[ωB97M-V/C-PCM//B3LYP-D4] cleavage of the Si-C bond in SiF3-CH2NH2 by aqueous HF, a cluster model for as-deposited and plasma-treated low-k dielectrics, 3 further explicit waters, etchant at 1 mol/L, associative path (remark: this method missed its lab check; the change with temperature is unreliable): log10(k_Eyring/s⁻¹) per bond at 80 °C with 1 mol/L etchant = -4.7
[PBE0-D3(BJ)/SMD//B3LYP-D4] the aqueous cleavage of the Si-O bond of Si(OSiH3)(OH)2-OSiH3 (a cluster model of SiO2) by HF2⁻, 6 further explicit waters, etchant at 1 mol/L, associative path (remark: this method missed its lab check; the change with temperature is unreliable): log10(k_Eyring/s⁻¹) per bond at 80 °C with 1 mol/L etchant = 4.3
[DLPNO-CCSD(T)/CBS//B3LYP-D4 plus ωB97M-V/SMD solvation] HF2⁻-induced splitting of Si(OH)2F-OSi(OH)3 (SiO2 model cluster) at its Si–O bond under aqueous conditions, 3 further explicit waters, etchant at 1 mol/L, associative path (remark: this method missed its lab check): log10(k_Eyring/s⁻¹) per bond at 25 °C with 1 mol/L etchant = 5.7
[r2SCAN-D4/SMD//B3LYP-D4] oxidative attack of aqueous H2O2, accompanied by the H3O⁺ ion, on the Ga–P bond of the Ga(OH)2(H2O)-PH2 cluster representing GaP, 3 further explicit waters, etchant at 1 mol/L, its parts already together, multistep oxidation (remark: this method missed its lab check; the change with temperature is unreliable; the metal has fewer neighbors than in many solids, so may react far more easily than its film; the metal may hold too few waters; ωB97M-V's barriers on metals are below measured ones): log10 of the per-bond transition state theory rate in s⁻¹ at 80 °C with 1 M preformed etchant complex = 6.2
[LC-ωPBE-D3(BJ)/SMD//B3LYP-D4] HF attack on an Y(OH)2(H2O)-OY(OH)2(H2O) cluster representing Y2O3 with Y–O bond rupture in aqueous medium, 3 further explicit waters, etchant at 1 mol/L, a path on which the metal first binds the new group (remark: this method missed its lab check; the change with temperature is unreliable; the metal has fewer neighbors than in many solids, so may react far more easily than its film; the metal may hold too few waters; ωB97M-V's barriers on metals are below measured ones; forms with a further bridge, which can be much lower, were left out): log10(k_Eyring/s⁻¹) per bond at 80 °C with 1 mol/L etchant = 6.7
[PBE0-D3(BJ)/SMD//B3LYP-D4] aqueous-phase reaction of NH2O⁻ with SiH2(OH)-SiH3 (Si cluster model) that breaks the Si-Si bond, 3 further explicit waters, etchant at 1 mol/L, associative path (remark: this method missed its lab check; the change with temperature is unreliable): log10(k_Eyring/s⁻¹) per bond at 80 °C with 1 mol/L etchant = 7.0
[PBE0-D3(BJ)/SMD//B3LYP-D4] the aqueous cleavage of the Al-N bond of AlCl2(H2O)-NH2 (a cluster model of AlN) by HBr, 3 further explicit waters, etchant at 1 mol/L, its parts already together, a path on which the metal first binds the new group (remark: this method missed its lab check; the change with temperature is unreliable; the metal has fewer neighbors than in many solids, so may react far more easily than its film; the metal may hold too few waters; ωB97M-V's barriers on metals are below measured ones): log10 of the per-bond transition state theory rate in s⁻¹ at 80 °C with 1 M preformed etchant complex = -0.7
[ωB97M-V/C-PCM//B3LYP-D4] HF2⁻-induced splitting of Si(GeH3)(SiH3)(OH)-GeH3 (SiGe model cluster) at its Si–Ge bond under aqueous conditions, 3 further explicit waters, etchant at 1 mol/L, associative path (remark: this method missed its lab check; the change with temperature is unreliable; ωB97M-V's barriers for Ge and SiGe are far above those from measured etch rates): log10(k_Eyring/s⁻¹) per bond at 80 °C with 1 mol/L etchant = 3.0
[r2SCAN-D4/SMD//B3LYP-D4] H2PO4⁻-assisted hydrolysis of the Si–O bond in Si(OSiH3)3-OH (SiO2 cluster model) in aqueous solution, 3 further explicit waters, etchant at 1 mol/L, associative path (remark: this method missed its lab check; the change with temperature is unreliable): log10(k_Eyring/s⁻¹) per bond at 80 °C with 1 mol/L etchant = 3.1, log10(k_Eyring/s⁻¹) per bond at 160 °C with 1 mol/L etchant = 3.0
[r2SCAN-D4/SMD//B3LYP-D4] HCl-induced Sn–N bond rupture in the oxidized tin nitride surface model SnF3-NHSn(OH)3 under aqueous conditions, 3 further explicit waters, etchant at 1 mol/L, its parts already together, a path on which the metal first binds the new group (remark: this method missed its lab check; the change with temperature is unreliable; rough, as its top isn't a saddle; the metal has fewer neighbors than in many solids, so may react far more easily than its film; the metal may hold too few waters; ωB97M-V's barriers on metals are below measured ones; forms with a further bridge, which can be much lower, were left out): log10 of the per-bond transition state theory rate in s⁻¹ at 80 °C with 1 M preformed etchant complex = -1.8
[LC-ωPBE-D3(BJ)/SMD//B3LYP-D4] Ge-H bond cleavage in GeH2(SiH3)-H (SiGe cluster model) by aqueous NH2O⁻, 3 further explicit waters, etchant at 1 mol/L, associative path (remark: this method missed its lab check; the change with temperature is unreliable; ωB97M-V's barriers for Ge and SiGe are far above those from measured etch rates): log10(k_Eyring/s⁻¹) per bond at 80 °C with 1 mol/L etchant = -7.4
[r2SCAN-D4/SMD//B3LYP-D4] the aqueous cleavage of the Si-H bond of SiH(NH2)2-H (a cluster model of hydrogen-rich nitride or polysilazane) by water, 3 further explicit waters, in pure water, associative path (remark: this method missed its lab check; the change with temperature is unreliable; another path, with a much lower barrier, may be taken instead): log10(k_Eyring/s⁻¹) per bond at 80 °C in pure water = 2.7, log10(k_Eyring/s⁻¹) per bond at 160 °C in pure water = 3.6
[LC-ωPBE-D3(BJ)/SMD//B3LYP-D4] the aqueous cleavage of the In-O bond of [In(OH)3-OSi(OH)3]⁻ (a cluster model of a silicate of In) by HF, 3 further explicit waters, etchant at 1 mol/L, a path on which the metal first binds the new group (remark: this method missed its lab check; the change with temperature is unreliable; the metal has fewer neighbors than in many solids, so may react far more easily than its film; the metal may hold too few waters; ωB97M-V's barriers on metals are below measured ones; forms with a further bridge, which can be much lower, were left out): log10(k_Eyring/s⁻¹) per bond at 80 °C with 1 mol/L etchant = 9.0
[PBE0-D3(BJ)/SMD//B3LYP-D4] Si-H cleavage by OH⁻(aq) in Si(SiH3)2(OH)-H (cluster model for Si), 3 further explicit waters, etchant at 1 mol/L, associative path (remark: this method missed its lab check; rough, as its top isn't a saddle): log10(k_Eyring/s⁻¹) per bond at 25 °C with 1 mol/L etchant = 3.3
[PBE0-D3(BJ)/SMD//B3LYP-D4] wet-etch step in which aqueous F⁻ together with NH4⁺ breaks the Si-N bond of Si(CH3)(NH2)2-NHSiH3 (cluster model for SiCN), 3 further explicit waters, etchant at 1 mol/L, its parts already together, associative path (remark: this method missed its lab check; the change with temperature is unreliable; probably overstates the barrier, as another protonated group would leave first; ωB97M-V's Si-N barriers are far below those from measured etch rates): log10 of the per-bond transition state theory rate in s⁻¹ at 80 °C with 1 M preformed etchant complex = 3.3
[r2SCAN-D4/SMD//B3LYP-D4] Ge–Si bond scission in aqueous Ge(SiH3)2(OH)-SiH3, a molecular model of SiGe, by H2O with the aid of H3PO4, 3 further explicit waters, etchant at 1 mol/L, direct path with no adduct (remark: this method missed its lab check; the change with temperature is unreliable; ωB97M-V's barriers for Ge and SiGe are far above those from measured etch rates): log10(k_Eyring/s⁻¹) per bond at 80 °C with 1 mol/L etchant = -12.4, log10(k_Eyring/s⁻¹) per bond at 160 °C with 1 mol/L etchant = -9.6